## In3WO6 in P4mm
r²SCAN results
mass density: 6.48 g/cm³
formation energy with respect to competing phases: 88 meV/atom
cohesive energy (E_coh): 5.00 eV atom⁻¹
N(E_F): 0.17 per eV per atom

## Be7BO7N in P3m1
r2SCAN, harmonic results
r2SCAN frequency of the lowest optical mode at Γ (negative values denote imaginary frequencies): 129 cm^-1
r2SCAN maximum zone-center phonon frequency without the nonanalytic correction: 1104 cm^-1
softest cell-doubling zone-boundary phonon in r2SCAN (imaginary frequencies given as negative): 66 cm^-1
max. imag. phonon freq. (r2SCAN, listed as negative, 0 if none): 0 cm^-1
maximum phonon wavenumber at the r2SCAN level: 1171 cm^-1
phonon DOS centroid (r2SCAN): 655 cm^-1

## NbVS3 in P6322
r2SCAN+rVV10 results
average volume per atom: 17.4 Å^3/atom

## Mn24Pd5 in C2
r²SCAN results
net magnetic moment μ: 0.00 μ_B/atom

## V11Mn8Al5 in C2/m
PBEsol results
average volume per atom: 12.3 Å^3/atom

## GeV2Se5 in R-3m
r2SCAN+rVV10 results
formation energy from the elements: -0.60 eV atom⁻¹

## CoSc2VN4 in P2_1/c
r²SCAN results
mass density: 5.43 g/cm³
formation energy with respect to competing phases: 94 meV/atom
cohesive energy (E_coh): 5.91 eV atom⁻¹
N(E_F): 0.03 per eV per atom

## KIn4As3 in P-3m1
r2SCAN+rVV10 results
formation energy from the elements: -0.33 eV atom⁻¹

## Fe6NiRh4Ga in P2/m
r²SCAN results
formation energy from the elements: -0.25 eV atom⁻¹

## Co5Rh4Be3 in P4/mmm
r²SCAN results
mass density: 9.17 g/cm³
formation energy with respect to competing phases: 6 meV/atom
cohesive energy (E_coh): 5.05 eV atom⁻¹
N(E_F): 0.63 per eV per atom

## ordered Sn0.125Ge0.875P2 in Pm, (100) surface, another cut
r²SCAN results
surface energy γ: 0.05 J m-2

## Sr3LaNb3O12 in R3
r2SCANh results
formation energy from the elements: -3.29 eV atom⁻¹